Calculated properties

tetragonal neodymium zirconium hydride (NdZrH4) (space group #141) by DFT (r2SCAN) (remark: 4f levels left out) → computed energy gap 0.00 eV
monoclinic gadolinium tungstate (space group #15) by DFT (r2SCAN) → compression modulus 76 GPa